r2SCAN meta-GGA run on Mo2PtNi [I4/mmm] finished: electrical resistivity at 300 K = 22 μΩ-cm
HISS+SOC run on Li2SnI4 [C2/m] finished: theoretical direct band gap = 3.228 eV